Computed values

Task: estimate the DFT-PBEsol result for a neutral vanadium-site vacancy (v(V)) (next to 6 S) in S7SeV2W2 (space group P3m1) (36-atom cell) (remark: doubtful).
Answer: spin polarization near EF -3.87 % and net spin magnetic moment per cell 2.431 Bohr magnetons

Q: What does WC give for molybdenum substituting for tantalum (Mo(Ta)) in Ba2O6TaTi (space group Fm-3m) (1 in 4) (remark: doubtful)?
A: The spin polarization near EF is -0.41 % and the net spin magnetic moment per cell is 2.766 Bohr magnetons.

Q: What does HSE03 give for the (100) face of CoNi2W (space group I4/mmm) (5.2 Å film)?
A: The spin polarization near EF is -12.69 % and the maximum site-projected spin moment is 1.989 Bohr magnetons.

Task: estimate the DFT-PBEsol result for substitutional molybdenum (Mo(Sn)) in diamond cubic Sn (1 in 32) (remark: doubtful).
Answer: spin polarization near EF -9.53 %

Task: estimate the DFT-r2SCAN result for the (001) surface of SrMoF6 (space group Fm-3m) (13.0 Å film).
Answer: spin polarization near EF 100 % and maximum site-projected spin moment 1.370 Bohr magnetons

Q: What does DFT-r2SCAN give for Ge substituting for Ga in CrCo2Ga (space group Fm-3m) (1 in 8)?
A: The spin polarization near EF is 62.97 %, the net spin magnetic moment per cell is 25.55 Bohr magnetons and the maximum site-projected spin moment is 1.796 Bohr magnetons.

Q: What does DFT-HSE06 give for indium substituting for germanium (In(Ge)) in AlCo2Ge (space group P4/mmm) (1 in 8)?
A: The spin polarization near EF is 0.24 %, the net spin magnetic moment per cell is 13.26 Bohr magnetons and the maximum site-projected spin moment is 1.072 Bohr magnetons.

Task: estimate the r²SCAN+rVV10 result for the (11-20) face of AgCrTe2 (space group R-3m) (3.9 Å film).
Answer: spin polarization near EF 100 % and maximum site-projected spin moment 3.421 Bohr magnetons